Calculated properties

- MgIn2O4 (Imma, orthorhombic): DFT (r2SCAN) formation energy -2.14 eV/atom
- BaCuSiTe3 (Pc, monoclinic): DFT (r2SCAN) formation energy -0.80 eV/atom